{"compound": "ordered BaLaIn0.5Ga1.5Al2", "space_group": "I4mm", "method": "PET-OMat-S (machine-learned potential)", "remark": "without LO-TO splitting", "highest phonon wavenumber at q = 0 (without LO–TO splitting) [cm-1]": 259}
{"compound": "MoPt4", "space_group": "I4/m", "method": "PET-OMat-S (machine-learned potential)", "remark": "without LO-TO splitting", "highest phonon wavenumber at q = 0 (without LO–TO splitting) [cm-1]": 166}
{"compound": "Hg2SeTe", "space_group": "P3m1", "method": "r2SCAN", "remark": "without LO-TO splitting", "highest phonon wavenumber at q = 0 (without LO–TO splitting) [cm-1]": 168}
{"compound": "NbAuZn", "space_group": "Cmcm", "method": "MACE-MPA-0 (machine-learned potential)", "remark": "doubtful: it relaxed to a cell whose proportions differ from the given one's by over 8%; without LO-TO splitting", "highest phonon wavenumber at q = 0 (without LO–TO splitting) [cm-1]": 224}
{"compound": "CsSbTe2", "space_group": "R3m", "method": "PET-MAD-S 1.6 (machine-learned potential)", "remark": "without LO-TO splitting", "highest phonon wavenumber at q = 0 (without LO–TO splitting) [cm-1]": 140}
{"compound": "open-framework Si (Si24)", "space_group": "Cmcm", "system": "+1% (010) biaxial strain", "observed": "unstrained Si (Fd-3m): highest zone-centre phonon 520 cm⁻¹ (Raman scattering)", "method": "PBEsol", "remark": "without LO-TO splitting", "highest phonon wavenumber at q = 0 (without LO–TO splitting) [cm-1]": 519}
{"compound": "Ga3Al4P6Sb", "space_group": "R3m", "method": "r2SCAN", "remark": "without LO-TO splitting", "highest phonon wavenumber at q = 0 (without LO–TO splitting) [cm-1]": 468}
{"compound": "CuInGe2O6", "space_group": "R3", "method": "SevenNet-0 (machine-learned potential)", "remark": "without LO-TO splitting", "highest phonon wavenumber at q = 0 (without LO–TO splitting) [cm-1]": 669}
{"compound": "HfSn2Te6", "space_group": "R-3", "system": "at a pressure of 2 GPa", "method": "optB88-vdW", "remark": "without LO-TO splitting", "highest phonon wavenumber at q = 0 (without LO–TO splitting) [cm-1]": 166}
{"compound": "YBS3", "space_group": "C2/m", "system": "+2.25% biaxial strain in the (001) plane", "method": "PBEsol", "remark": "without LO-TO splitting", "highest phonon wavenumber at q = 0 (without LO–TO splitting) [cm-1]": 671}
{"compound": "RbK2P", "space_group": "Fm-3m", "method": "PBEsol", "remark": "without LO-TO splitting", "highest phonon wavenumber at q = 0 (without LO–TO splitting) [cm-1]": 136}
{"compound": "Ir3Mg", "space_group": "Cmmm", "method": "PBEsol", "remark": "without LO-TO splitting", "highest phonon wavenumber at q = 0 (without LO–TO splitting) [cm-1]": 337}
{"compound": "TaVPd10", "space_group": "C2/m", "system": "on the lattice of HfTaPd10", "method": "PBEsol", "remark": "without LO-TO splitting", "highest phonon wavenumber at q = 0 (without LO–TO splitting) [cm-1]": 224}
{"compound": "ordered Ca4Sn0.5Ge0.5P", "space_group": "I4/mmm", "system": "at a pressure of 2 GPa", "method": "r2SCAN", "remark": "without LO-TO splitting", "highest phonon wavenumber at q = 0 (without LO–TO splitting) [cm-1]": 239}
{"compound": "ordered Sn0.1Ge0.3Si0.6", "space_group": "I-4m2", "system": "under uniaxial strain of -3% in the [110] direction", "method": "PBEsol", "remark": "without LO-TO splitting", "highest phonon wavenumber at q = 0 (without LO–TO splitting) [cm-1]": 472}
{"compound": "CrB-type YGe", "space_group": "Cmcm", "system": "+1.6% (001) biaxial strain", "method": "HSEsol", "remark": "without LO-TO splitting", "highest phonon wavenumber at q = 0 (without LO–TO splitting) [cm-1]": 210}
{"compound": "Zr3S3SeTe2", "space_group": "Cm", "system": "+1.5% (001) biaxial strain", "method": "rVV10", "remark": "without LO-TO splitting", "highest phonon wavenumber at q = 0 (without LO–TO splitting) [cm-1]": 309}
{"compound": "RbMgH2F", "space_group": "P4/mmm", "method": "CAM-B3LYP", "remark": "without LO-TO splitting", "highest phonon wavenumber at q = 0 (without LO–TO splitting) [cm-1]": 1068}
{"compound": "CaIr2SiPb", "space_group": "I4mm", "method": "PET-OMAD-S (machine-learned potential)", "remark": "without LO-TO splitting", "highest phonon wavenumber at q = 0 (without LO–TO splitting) [cm-1]": 389}
{"compound": "Mg4ZnCdSe6", "space_group": "C2/m", "method": "r2SCAN", "remark": "without LO-TO splitting", "highest phonon wavenumber at q = 0 (without LO–TO splitting) [cm-1]": 322}
{"compound": "Ba3SrTa2O9", "space_group": "P-3m1", "method": "HISS", "remark": "without LO-TO splitting", "highest phonon wavenumber at q = 0 (without LO–TO splitting) [cm-1]": 874}
{"compound": "ordered Cd0.5Hg0.5Se0.25S0.5Te0.25", "space_group": "Pm", "system": "under uniaxial strain of -2% in the [010] direction", "method": "SevenNet-l3i5 (machine-learned potential)", "remark": "without LO-TO splitting", "highest phonon wavenumber at q = 0 (without LO–TO splitting) [cm-1]": 244}
{"compound": "FrPtF6", "space_group": "R-3m", "system": "+1% (0001) biaxial strain", "method": "PBEsol", "remark": "without LO-TO splitting", "highest phonon wavenumber at q = 0 (without LO–TO splitting) [cm-1]": 624}
{"compound": "LaCoSi", "space_group": "P4/nmm", "system": "on the lattice of YCoSi", "method": "r2SCAN", "remark": "without LO-TO splitting", "highest phonon wavenumber at q = 0 (without LO–TO splitting) [cm-1]": 398}
{"compound": "MgCd2Hg2Se5", "space_group": "R3m", "method": "r2SCAN", "remark": "without LO-TO splitting", "highest phonon wavenumber at q = 0 (without LO–TO splitting) [cm-1]": 292}
{"compound": "Au2CuSn", "space_group": "R3m", "system": "(10-10) biaxial strain, ε∥ = -1.5%, ε⊥ = 0", "method": "PBEsol", "remark": "without LO-TO splitting", "highest phonon wavenumber at q = 0 (without LO–TO splitting) [cm-1]": 207}
{"compound": "ZrTe", "space_group": "P4/nmm", "system": "+1.2% (001) biaxial strain", "method": "LDA", "remark": "without LO-TO splitting", "highest phonon wavenumber at q = 0 (without LO–TO splitting) [cm-1]": 184}
{"compound": "NiAu5", "space_group": "Cmmm", "method": "EAM (force field)", "remark": "without LO-TO splitting", "highest phonon wavenumber at q = 0 (without LO–TO splitting) [cm-1]": 149}
{"compound": "Li2CdSiSe4", "space_group": "I-4", "system": "uniaxially strained by -2.4% along [100], zero transverse strain", "method": "PET-OMat-S (machine-learned potential)", "remark": "without LO-TO splitting", "highest phonon wavenumber at q = 0 (without LO–TO splitting) [cm-1]": 403}
{"compound": "CaMnCr4Se8", "space_group": "F-43m", "system": "under uniaxial strain of +0.5% in the [111] direction", "method": "PET-OMat-S (machine-learned potential)", "remark": "without LO-TO splitting", "highest phonon wavenumber at q = 0 (without LO–TO splitting) [cm-1]": 270}
{"compound": "Ag8CuNi", "space_group": "Cmmm", "system": "+3% (001) biaxial strain", "method": "EAM (force field)", "remark": "without LO-TO splitting", "highest phonon wavenumber at q = 0 (without LO–TO splitting) [cm-1]": 192}
{"compound": "Sc6Sn2C", "space_group": "Fm-3m", "method": "HSE12", "remark": "without LO-TO splitting", "highest phonon wavenumber at q = 0 (without LO–TO splitting) [cm-1]": 513}